Simulation summary

## Au3Bi3Te5Se (Cm)
HISS results
electron band mass: 0.18 m₀

## Ca2ZrO4 (I4/mmm)
HSE06 hybrid DFT results
calculated E_gap: 4.66 eV

## YPt2Sn (P63/mmc)
DFT (PBEsol) results
cell volume per atom: 19.7 Å³/atom

## TiMnRhGe (F-43m)
HSE06 hybrid DFT results
calculated minimum direct energy gap: 1.517 eV
Hill shear modulus: 135.0 GPa
Hill Young's modulus EH: 338.0 GPa
C11: 394.2 GPa
C12: 143.1 GPa
C44: 141.7 GPa

## ScCrIr6 (P4/mmm)
HSE06 hybrid DFT results
calculated E_gap: 0.00 eV

## V2AlC (R3m)
r2SCAN meta-GGA results
cell volume per atom: 11.8 Å³/atom

## BeMgHgSe3 (Cm)
HSE06 hybrid DFT results
avg. NN distance at the Mg site (4 neighbors): 2.557 angstrom

## MgCu2TiTe4 (I-4)
MACE-MPA-0 (machine-learned potential) results
cell volume per atom: 29.7 Å³/atom